First-principles data

At the PBEsol level, tetragonal Al$_{2}$Ti [No. 139] shows an electronic DOS in a window of about ±0.2 eV centered on the Fermi energy of 0.511 states/eV per atom, a ⟨v$_{F}$⟩ of 4.479 10⁵ m/s, an intraband plasma frequency ω$_{p}$ (isotropic average) of 4.703 eV, an intraband plasma energy for polarisation parallel to the basal plane of 4.871 eV, a c-axis Drude plasma frequency of 4.347 eV and a ρ$_{0λ}$ averaged over transport directions of 12.74 10⁻¹⁶ Ω m².

At the r2SCAN level, zinc blende CdSe [No. 216] shows a formation energy from the elements of -0.75 eV atom⁻¹. Experiment gives CdSe (P63mc) a formation enthalpy of -136.1 kJ/mol (298 K).